Computed values

In5GaP4Sb2 (C222), +1% uniaxial strain parallel to [010] by HSE => softest optical mode frequency at q = 0 (negative if unstable) 49.20 cm^-1
KBC (P63/mmc) by LDA => softest optical mode frequency at q = 0 (negative if unstable) 105.1 cm^-1
MoSSe (P21/m) by rVV10 => softest optical mode frequency at q = 0 (negative if unstable) 120.8 cm^-1
BiSbIn2O6 (Pmn21), +2% uniaxial strain parallel to [001] by GGA-PBEsol => softest optical mode frequency at q = 0 (negative if unstable) 61.18 cm^-1, direction-averaged optical dielectric constant 6.389, orientationally averaged refractive index in the long-wavelength limit 2.528
HfCoCuAl (Pmm2) by PET-OMat-S (machine-learned potential) => softest optical mode frequency at q = 0 (negative if unstable) 88.58 cm^-1
ordered Sn0.25Si0.25Ge0.5 (Pm), +2% uniaxial strain parallel to [010] by PET-OMAD-S (machine-learned potential) => softest optical mode frequency at q = 0 (negative if unstable) 36.65 cm^-1
ordered GaP0.2Sb0.8 (R3m) by PET-OMat-S (machine-learned potential) => softest optical mode frequency at q = 0 (negative if unstable) 33.56 cm^-1
ordered HgS0.25Se0.75 (Cm), at the lattice parameters of Cd4SSe3 by r²SCAN => softest optical mode frequency at q = 0 (negative if unstable) 11.94 cm^-1